Computed values

Compound  Space group  System  Method  Remark  Result
magnesium zinc oxide MgZnO2  P3m1, #156  Ni incorporated on the Zn sublattice, 1-in-9 replacement  BLYP  -  net spin magnetic moment per cell 2 μ_B; largest atomic spin magnetic moment 1.548 μ_B
Al2GaPAs2  P3m1, #156  neutral missing As atom (next to 4 Al), calculated in a cell of 24 atoms  HSE06+D3(BJ)  doubtful  net spin magnetic moment per cell 0.500 μ_B; largest atomic spin magnetic moment 0.038 μ_B
MgY2Se4  Fd-3m  Hf substituting for Y, 25% Hf  r2SCAN  doubtful  net spin magnetic moment per cell 0.469 μ_B; largest atomic spin magnetic moment 0.229 μ_B
SrZrPd2Sb2  R3m  neutral Zr-on-Sb antisite (3-fold site), 24-atom cell  PBEsol  doubtful: the moment doesn't fit the electron count, so bands are partly filled on this k-mesh  net spin magnetic moment per cell 0.788 μ_B; largest atomic spin magnetic moment 0.146 μ_B
sodium manganese arsenide NaMnAs  P4/nmm, #129  neutral missing As atom, calculated in a cell of 24 atoms  LDA  doubtful  net spin magnetic moment per cell 0.006 μ_B; largest atomic spin magnetic moment 3.936 μ_B
Sn2GeSiO8  Cmm2, #35  Bi incorporated on the Sn sublattice (site 2 of 2), 1-in-4 replacement  TASK  doubtful: the moment doesn't fit the electron count, so bands are partly filled on this k-mesh  net spin magnetic moment per cell 0.500 μ_B; largest atomic spin magnetic moment 0.115 μ_B
Al4As3P  P-43m, #215  Pb incorporated on the Al sublattice, 1-in-16 replacement  r2SCAN+D3(BJ)  -  net spin magnetic moment per cell 0.928 μ_B; largest atomic spin magnetic moment 0.101 μ_B
CsH2PO4  P21/m, #11  Si incorporated on the P sublattice, 1-in-4 replacement  r2SCAN  -  net spin magnetic moment per cell 1 μ_B; largest atomic spin magnetic moment 0.139 μ_B
Mo2Se3Te  P3m1, #156  Sb incorporated on the Te sublattice, 1-in-4 replacement  WC  doubtful  net spin magnetic moment per cell 0.001 μ_B; largest atomic spin magnetic moment 0.002 μ_B
TiSi2C3  P63mc, #186  N incorporated on the C sublattice (next to 1 Si and 3 Ti), x_N = 16.7%  LDA  doubtful  net spin magnetic moment per cell 0.428 μ_B; largest atomic spin magnetic moment 0.214 μ_B
molybdenum selenide MoSe2  P63/mmc, #194  Bi incorporated on the Mo sublattice, doped at 1 in 8, biaxially strained by -3% in the (0001) plane  LDA+U  doubtful: the moment doesn't fit the electron count, so bands are partly filled on this k-mesh  net spin magnetic moment per cell 0.565 μ_B; largest atomic spin magnetic moment 0.063 μ_B
Cs6Cl5Br  Cmmm  Se substituting for Cl (site 2 of 3), 10% Se  MS2  -  net spin magnetic moment per cell 1 μ_B; largest atomic spin magnetic moment 0.500 μ_B
BiSnSbTe4  -  Al incorporated on the Sn sublattice in a sheet, 1-in-4 replacement  PBE  doubtful: the moment doesn't fit the electron count, so bands are partly filled on this k-mesh  net spin magnetic moment per cell 0.770 μ_B; largest atomic spin magnetic moment 0.092 μ_B
sodium lithium niobium oxide NaLiNb2O6  R3, #146  Ti incorporated on the Nb sublattice (3-fold site), 1-in-8 replacement  PBEsol  -  net spin magnetic moment per cell 1 μ_B; largest atomic spin magnetic moment 0.147 μ_B
Ga4Te3Se  P3m1, #156  Cd incorporated on the Ga sublattice (site 3 of 4), x_Cd = 6.25%  r2SCAN+D3(BJ)  doubtful: the moment doesn't fit the electron count, so bands are partly filled on this k-mesh  net spin magnetic moment per cell 0.556 μ_B; largest atomic spin magnetic moment 0.036 μ_B
In2Sc4Y2CN7  Fdd2, #43  distant dopant pair  r2SCAN  doubtful: the moment doesn't fit the electron count, so bands are partly filled on this k-mesh  net spin magnetic moment per cell 1.26 μ_B; largest atomic spin magnetic moment 0.230 μ_B
rhenium silver chloride ReAg2Cl6  R-3, #148  Cd incorporated on the Ag sublattice, x_Cd = 12.5%  LDA  doubtful: the moment doesn't fit the electron count, so bands are partly filled on this k-mesh  net spin magnetic moment per cell 5.141 μ_B; largest atomic spin magnetic moment 1.820 μ_B
GeSi3  P-4m2, #115  neutral missing Ge atom, calculated in a cell of 64 atoms  PBE  doubtful  net spin magnetic moment per cell 0.228 μ_B; largest atomic spin magnetic moment 0.012 μ_B
Li8CeO6  R-3  neutral Li vacancy (3-fold site), 30-atom cell  LDA  -  net spin magnetic moment per cell 0.911 μ_B; largest atomic spin magnetic moment 0.072 μ_B
CoCO3  R-3c, #167  Ni incorporated on the Co sublattice, 1-in-8 replacement  PBE  -  net spin magnetic moment per cell 1 μ_B; largest atomic spin magnetic moment 2.580 μ_B
rhombohedral Al4C3  -  Si incorporated on the Al sublattice (site 1 of 2), 1-in-16 replacement  HSE06  doubtful  net spin magnetic moment per cell 0.001 μ_B; largest atomic spin magnetic moment 0.000 μ_B
sodium silver copper oxide Na2AgCuO4  P-1, #2  N incorporated on the O sublattice (site 2 of 2), 1-in-12 replacement  SCAN  -  net spin magnetic moment per cell 1 μ_B; largest atomic spin magnetic moment 0.657 μ_B
gallium aluminum oxide GaAlO3  R32, #155  Ge incorporated on the Ga sublattice, x_Ge = 12.5%  mBJ  -  net spin magnetic moment per cell 1 μ_B; largest atomic spin magnetic moment 0.459 μ_B
kotoite-type Mg3B2O6  -  Hg incorporated on the B sublattice, x_Hg = 12.5%  PBE+D3(BJ)  -  net spin magnetic moment per cell 1 μ_B; largest atomic spin magnetic moment 0.462 μ_B
wurtzite MgTe  P63mc  neutral Mg vacancy, 36-atom cell  HSE06  doubtful  net spin magnetic moment per cell 2 μ_B
NaNCO  R3m  neutral N vacancy, 52-atom cell  r2SCAN  -  net spin magnetic moment per cell 1 μ_B; largest atomic spin magnetic moment 0.176 μ_B
Si6CN7  P1, #1  dopants close together  PBEsol  doubtful  net spin magnetic moment per cell 2 μ_B
hafnium tin oxide HfSnO4  P-4m2, #115  Ta incorporated on the Sn sublattice, 1-in-4 replacement  SCAN  doubtful  net spin magnetic moment per cell 0.000 μ_B; largest atomic spin magnetic moment 0.000 μ_B
ilmenite-type LiAsO3  -  N incorporated on the O sublattice, 1-in-24 replacement  LDA  -  net spin magnetic moment per cell 1 μ_B; largest atomic spin magnetic moment 0.817 μ_B
Ge3Si3N8  P-6, #174  Sb incorporated on the Ge sublattice, x_Sb = 16.7%  PBEsol+D3(BJ)  doubtful  net spin magnetic moment per cell 0.327 μ_B; largest atomic spin magnetic moment 0.057 μ_B
In3Al2P2As3  Cm  neutral As vacancy (site 2 of 3), 30-atom cell  PBEsol  doubtful  net spin magnetic moment per cell 0.333 μ_B; largest atomic spin magnetic moment 0.023 μ_B
yttrium lutetium fluoride YLuF6  P2/m, #10  Zr incorporated on the Y sublattice, 1-in-4 replacement  PBEsol  -  net spin magnetic moment per cell 0.997 μ_B; largest atomic spin magnetic moment 0.735 μ_B